Calculated properties

Task: estimate the RPBE//rev-vdW-DF2 result for Al(CH3)3 on CH3-covered, Al-terminated θ-CuAl2(001) (CH3 coverage 6.8 nm⁻²) (1.46 nm² of surface per periodic cell) (remark: the same calculation in rev-vdW-DF2 missed its lab check on clean surfaces; the surface itself rearranges).
Answer: chemisorption or physisorption energy (negative if bound) 0.22 eV

Task: estimate the rev-vdW-DF2//r2SCAN+rVV10 result for adsorption of PH3 on bare hexagonal La2O3(0001) (molecular adsorption, coverage 0.83 nm⁻²) (remark: not checked against measurements).
Answer: E_slab+ads − E_slab − E_ads,free -0.34 eV

Q: What does HSE06-D3//r2SCAN+rVV10 give for H2 adsorbed on freestanding monolayer h-BN (molecular adsorption, coverage 0.74 nm⁻²) (remark: not checked against measurements)?
A: The E_slab+ads − E_slab − E_ads,free is -0.06 eV.

Q: What does r2SCAN+rVV10//rev-vdW-DF2 give for Rh(111) with adsorbed N2H4 (remark: the same calculation in rev-vdW-DF2 missed its lab check; the slab's lower magnetic state isn't used)?
A: The chemisorption or physisorption energy (negative if bound) is -1.76 eV and the ΔEf [NH3(g)/H2(g) reference] is 0.29 eV.